[AM05] AgNi [R3̄m], keeping the NiCu lattice: ⟨v_F⟩ = 3.807 10⁵ m/s, largest local magnetic moment (spin contribution) = 0.120 Bohr magnetons
[LDA] TiHfN₂ [P6̄m2], (112̄0) in-plane biaxial strain of -2% (remark: doubtful): ⟨v_F⟩ = 4.378 10⁵ m/s
[PBEsol] Al₃Co [Pm3̄m], -1.2% uniaxial deformation along [111] (remark: doubtful): ⟨v_F⟩ = 5.512 10⁵ m/s
[r2SCAN] AlNi₃ [Fm3̄m]: ⟨v_F⟩ = 3.105 10⁵ m/s
[PBEsol] TaNbP2 [P3m1]: ⟨v_F⟩ = 2.214 10⁵ m/s
[LDA] Bi₂GaTl [P4̄m2]: ⟨v_F⟩ = 6.289 10⁵ m/s
[PBE] Sn [Pm-3m]: ⟨v_F⟩ = 13.07 10⁵ m/s
[PBEsol] L12 Cu₃Au (remark: doubtful): ⟨v_F⟩ = 8.412 10⁵ m/s
[LDA] ScAgOSe [Pmm2], at p = 2 GPa (remark: doubtful): ⟨v_F⟩ = 5.232 10⁵ m/s
[r2SCAN] SnCuAg₂ [P3m1]: ⟨v_F⟩ = 9.760 10⁵ m/s
[LDA] YbGeP₂ [P3m1], at p = 2 GPa: ⟨v_F⟩ = 1.512 10⁵ m/s
[LDA] SnGe [R3̄m] (remark: doubtful): ⟨v_F⟩ = 7.239 10⁵ m/s